Within DFT-LDA, monoclinic HfO₂, space group P21/c, with Lu on 6.25% and Ta on 6.25% of cation sites (zero stress, one Hf₂₈Lu₂Ta₂O₆₄ special quasirandom structure (SQS)) (remark: not checked against measurements) is found to have an E − E_Pca2_1 of -45.8 meV per formula unit.
Within DFT (r2SCAN), tetragonal (P42/nmc) ZrO2 with N on 3.12% of the anion sites and compensating vacancies on 1.56% of the O sites (stress-free, Zr32O61N2 cell) (remark: the same calculation in r2SCAN+rVV10 missed its lab check) is found to have an E − E_Pca2_1 of 16.7 meV per formula unit.
antipolar o-Hf₀.₅Zr₀.₅O₂ (Pbca) doped with 3.12 cat.% Ga and with F on 1.56% of the anion sites (zero stress, one Zr₁₆Hf₁₅GaO₆₃F special quasirandom structure (SQS)) was studied in HSE06 on r2SCAN+rVV10 geometries (remark: not checked against measurements), where its E − E_Pca2_1 equals -4.3 meV per formula unit.
the tetragonal polymorph of HfO₂ (P42/nmc) with cerium replacing 3.12% of the host cations (zero stress, one Hf₃₁CeO₆₄ special quasirandom structure (SQS)) was studied in r2SCAN+rVV10 (remark: this method missed its lab check), where its E − E_Pca2_1 equals 73.8 meV per formula unit.
Within r2SCAN+rVV10, tetragonal (P42/nmc) ZrO2 with Mn on 9.38% of the cation sites and compensating vacancies on 4.69% of the O sites (stress-free, one quasi-random Zr29Mn3O61 cell) (remark: this method missed its lab check; a more distorted form of the stress-free polar phase is lower; an electronic state is unsure) is found to have an E − E_Pca2_1 of -37.3 meV per formula unit.
the tetragonal polymorph of Hf₀.₅Zr₀.₅O₂ (P42/nmc) with 6.25% of its cation sites taken by Gd and 6.25% by Ta (zero stress, one Hf₁₄Zr₁₄Gd₂Ta₂O₆₄ special quasirandom structure (SQS)) was studied in HSE06 on r2SCAN+rVV10 geometries (remark: the same calculation in r2SCAN+rVV10 missed its lab check), where its E − E_Pca2_1 equals 34.3 meV per formula unit.
Within DFT-LDA, 6.25 cat.% Ge-doped tetragonal Hf₀.₅Zr₀.₅O₂ (P42/nmc) with 1.56% uncompensated O vacancies per O site (zero stress, one Hf₁₅Zr₁₅Ge₂O₆₃ special quasirandom structure (SQS)) (remark: the same calculation in r2SCAN+rVV10 missed its lab check; the tetragonal cell is distorted, and is tetragonal only on average) is found to have an E − E_Pca2_1 of -4.7 meV per formula unit.
Within DFT (r2SCAN), monoclinic (P21/c) HfO2 with Al on 12.5% of the cation sites and F on 6.25% of the anion sites (stress-free, one quasi-random Hf28Al4O60F4 cell) (remark: not checked against measurements; a more distorted form of the stress-free polar phase is lower) is found to have an E − E_Pca2_1 of -70.7 meV per formula unit.
Within DFT-LDA, t-ZrO₂ (space group P42/nmc) co-doped with 3.12% Al and 3.12% Ga on cation sites plus 1.56% compensating V_O per O site (zero stress, one Zr₃₀AlGaO₆₃ special quasirandom structure (SQS)) (remark: the same calculation in r2SCAN+rVV10 missed its lab check) is found to have an E − E_Pca2_1 of -20.0 meV per formula unit.
ZrO₂ in the tetragonal P42/nmc structure with Gd replacing 12.5% of the cations, charge-balanced by vacancies on 3.12% of the O sites (zero stress, one Zr₂₈Gd₄O₆₂ special quasirandom structure (SQS)) was studied in DFT (r2SCAN) (remark: the same calculation in r2SCAN+rVV10 missed its lab check; a more distorted form of the stress-free polar phase is lower), where its E − E_Pca2_1 equals -45.1 meV per formula unit.
monoclinic (P21/c) HfO2 with Gd on 6.25% of the cation sites, Si on 3.12% of the cation sites and compensating vacancies on 1.56% of the O sites (stress-free, one quasi-random Hf29Gd2SiO63 cell) was studied in HSE06 on r2SCAN+rVV10 geometries (remark: not checked against measurements), where its E − E_Pca2_1 equals -56.9 meV per formula unit.
Within DFT (PBEsol), m-HfO₂ (space group P21/c) with substitutional La at 6.25% of cation sites and F at 3.12% of anion sites (zero stress, one Hf₃₀La₂O₆₂F₂ special quasirandom structure (SQS)) (remark: not checked against measurements) is found to have an E − E_Pca2_1 of -41.2 meV per formula unit.